First-principles data

interstitial C at the Σ5(310)[001] STGB in CsCl-type NiAl, solute concentration per unit boundary area: 3.86 nm⁻² / PBEsol + Landauer transport (remark: the same calculation in r2SCAN missed its lab check on pure metals' clean boundaries) / change in specific resistance relative to the clean grain boundary: 0.323 fΩ m² / area-specific resistance: 0.878 fΩ m² / electron reflection coefficient R (mean): 46.9 % / Landauer–Büttiker conductance per unit area: 0.5341 ×10¹⁵ S/m²
4H-SiC in P63mc, interstitial H next to interstitial N, 4H polytype, charge 0, on the C site with 4 Si at 1.88 to 1.90 Å, atom: C with 1 H at 1.09 Å, 1 N at 1.41 Å and 2 Si at 1.81 Å, 1.1 Å from the defect / DFT (r2SCAN) / C Bader charge q (ground state): -0.90 e / defect-induced change in the Bader charge on carbon: 1.83 e
interstitial H in amorphous In-Ga-Zn oxide (In:Ga:Zn = 2:1:1), 171-atom sample no. 7, Fermi level at the conduction band minimum, against ½H2 / HISS (remark: a learned potential made the glass; the activation energy is too high, to judge by measurements) / E_form,min + E_mig (long-range), charge +1: 0.54 eV
gas-phase reaction Al(CH3CH(CH3)O)I2 → Al(CH3)I2 + CH3CHO / transition-state theory on ωB97M-V//PBE0-D3(BJ) with Lindemann falloff (remark: this method missed its lab check on main-group rates; the saddle lies below the separated products) / log10 of the pressure-dependent rate constant in s⁻¹ at 300 °C and 100 Pa of N2: -0.3
monoclinic HfO2 in P21/c, Sn atom occupying a Hf lattice site, net spin moment: 1 μB for charge -1, 0 μB for charge -2 / HISS (remark: one charge is never the lowest (negative U); such values missed their lab check) / structural relaxation energy of the q = -1 state from the atomic positions of the q = -2 state: 1.29 eV / Huang–Rhys factor in charge state -1, starting from the geometry of charge state -2: 25 / effective phonon energy ħΩ in charge state -1, along the -1/-2 configuration coordinate: 46 meV / structural relaxation energy of the q = -2 state from the atomic positions of the q = -1 state: 1.24 eV / Huang–Rhys factor in charge state -2, starting from the geometry of charge state -1: 25 / effective phonon energy ħΩ in charge state -2, along the -1/-2 configuration coordinate: 43 meV
polycrystalline hcp Ru interconnect line with a 1 nm nonconducting liner, trench twice as deep as wide, 295 K, diffuse walls, no grain boundaries / LAK + a Boltzmann-Landauer line model (remark: not checked against measurements; some of the line model's inputs missed their lab checks; the functionals differ widely on the bulk resistivity) / normalized line resistance R/L for a 12 nm trench width: 517 Ω/μm
polar orthorhombic (Pca21) Hf0.5Zr0.5O2 with Ga on 6.25% of the cation sites and compensating vacancies on 1.56% of the O sites, (111) film, 0% biaxial strain, Hf15Zr15Ga2O63 SQS cell, single domain, axis 1 = long axis, axis 3 ∥ P (fluorite reference) / r2SCAN+rVV10 (remark: not checked against measurements) / out-of-plane d33,f of a substrate-clamped film: -3.23 pm/V
(0001) I2 stacking fault in random hcp Ti0.5Zr0.5, no segregation / DFT (r2SCAN) (remark: this method missed its lab check; a lower, probably false magnetic state was set aside; this method probably overstates the magnetism) / planar fault energy: 239 mJ/m²
V_O with added N near the a-SiO2/a-InGaZnO4 interface, in the amorphous InGaZnO4, 1.2 Å away from interface 2 / DFT (r2SCAN) (remark: one site in one model; includes a wider rearrangement of the stack; a lower structure may be missing; not checked against measurements) / energy released on binding a free N atom, with the Fermi level at the valence-band maximum of amorphous InGaZnO4: 1.23 eV / E_bind of N (isolated-atom reference, positive = stable against loss of the atom), E_F at mid-gap of amorphous InGaZnO4: 3.01 eV
gas-phase reaction Si(CH3)3(OCH3) + cyclo[NHSiH2NHSiH2] → Si(CH3)3(NHSiH2NHSiH2OCH3), second reactant: a molecular model of a silazane ring of two Si; surface modeled: silicon nitride / ωB97X-D3(BJ) / Hirshfeld charge on the less positive Si at the reaction site in the product: 0.42 e / Hirshfeld charge on the more positive Si at the reaction site in the product: 0.43 e
low quartz (SiO2), B atom occupying a Si lattice site complexed with a P atom occupying a Si lattice site, charge +1, spin 1/2, about C1 symmetry, nucleus: O with 1 B at 1.39 Å and 1 Si at 1.61 Å, 2.45 Å from the atom with the most spin / hybrid DFT (HSE06) / a_iso(¹⁷O): -0.29 MHz / anisotropic part b of the ¹⁷O hyperfine interaction (A∥ = a_iso + 2b): -5.47 MHz / oxygen-17 quadrupole coupling constant (QCC): -6.40 MHz / nuclear quadrupole coupling asymmetry η: 0.20 / spin-up minus spin-down electron count in the atom's Voronoi cell: 0.029 electrons / site-projected net spin of p character (PAW sphere): 0.027 electrons
gas-phase reaction Zn(OEt)2 → Zn(OH)(OEt) + C2H4 / r2SCAN-D4//PBE0-D3(BJ) (remark: not checked against measurements) / one-step enthalpy of the transition state relative to the reactants at 298 K: 233.2 kJ/mol